crystal	space group	functional	Re(ε) at 633 nm	imaginary dielectric function ε2(633 nm)
rock-salt ThS	-	r²SCAN	-12	5.5
Ba2MgIn4Sn3	P-4m2	r²SCAN	-2.9	23
CoIn3	P42/mnm	r²SCAN	19	22
Sr6MgZn5	Cmmm	r²SCAN	-6.2	12
Sc3Mg2Zn2	C2/m	r²SCAN	-2.4	17
Y2IrAu	Fm-3m	r²SCAN	-0.87	9.6
Ho3Pd4Ge4	Immm	r²SCAN	7.3	16
Ag5Au6Sn	Immm	r²SCAN	-15	7.8
CaAgGa	Imm2	r²SCAN	-6.2	21
BaCuZn4	C2/m	r²SCAN	-6.6	26
Fe5Ni4	I4/mmm	r²SCAN	-7.5	27
Pd3In	Pm-3m	r²SCAN	-13	28
NbVGaC	P6_3mc	r²SCAN	11	18
Ta5Nb2Pt	C2/m	r²SCAN	-9.0	25
CaAg2InS4	I-42m	r²SCAN	5.1	1.4
PtCuAl2	Fm-3m	r²SCAN	1.5	18
TiCo4Zn	F-43m	r²SCAN	-5.0	25
Ti3NbFe4	P4/mmm	r²SCAN	2.5	20
Pt8Al2Si	C2/m	r²SCAN	-3.0	22
CaMgZn	Pnma	r²SCAN	-18	9.8
Ti5GaAl2	I4/mmm	r²SCAN	-1.7	18
BaCa2Pd	Cmcm	r²SCAN	-6.4	8.8
YAl11	I4_1/amd	r²SCAN	-44	27
RhVSe4	Cm	r2SCAN+rVV10	13	15